r²SCAN+rVV10//rev-vdW-DF2 run on Ru(CH2CHCHCH2)(PhEt) adsorbed on Ru(0001) precovered with 5.0 O per nm², 1.59 nm² cell, PhEt: ethylbenzene (remark: the same calculation in rev-vdW-DF2 missed its lab check on clean surfaces; a pose with a barely broken bond is lower; an adsorbed state may be short-lived; a bond is so stretched that an adsorbate may be little more than its pieces) finished: ΔΔE_ads vs. clean surface (positive = weaker binding) = 0.88 eV
optB88-vdW//rev-vdW-DF2 run on NH3/Ir(211) (methylcyclopentadienyl precoverage 1.6 nm⁻²), surface cell area 1.82 nm² (remark: the same calculation in rev-vdW-DF2 missed its lab check on clean surfaces; the clean surface's cell may differ in width) finished: ΔΔE_ads vs. clean surface (positive = weaker binding) = 0.28 eV
rev-vdW-DF2 run on (CH3)2NNH2(ads) on PhEt/Mo(110) (PhEt coverage 1.7 nm⁻²), 1.75 nm² cell, PhEt: ethylbenzene (remark: this method missed its lab check on clean surfaces; the search may have missed a lower arrangement of the layer; the clean surface's cell may differ in width) finished: ΔΔE_ads vs. clean surface (positive = weaker binding) = 0.48 eV
optB88-vdW//rev-vdW-DF2 run on N2 on acac-precovered Rh(111) (1.9 acac/nm²), 1.57 nm² cell, acac: acetylacetonate (remark: the same calculation in rev-vdW-DF2 missed its lab check on clean surfaces; the clean surface's cell may differ in width) finished: ΔΔE_ads vs. clean surface (positive = weaker binding) = -0.08 eV
r²SCAN+rVV10//rev-vdW-DF2 run on SiH3CH3 on NiSi(111) with mixed Ni/Si termination and a dmap precoverage of 1.9 per nm², 1.54 nm² cell, dmap: 1-dimethylamino-2-propoxide (remark: the same calculation in rev-vdW-DF2 missed its lab check on clean surfaces; an adsorbed state may be short-lived; the layer has a lower arrangement that the search missed; the clean surface's cell may differ in width) finished: ΔΔE_ads vs. clean surface (positive = weaker binding) = 0.15 eV
optB88-vdW//rev-vdW-DF2 run on SiH2I adsorbed on Co/Si-terminated CoSi(100) precovered with 1.9 (EtCp) per nm², surface cell area 1.56 nm² (remark: the same calculation in rev-vdW-DF2 missed its lab check on clean surfaces; the clean surface's cell may differ in width) finished: ΔΔE_ads vs. clean surface (positive = weaker binding) = -0.13 eV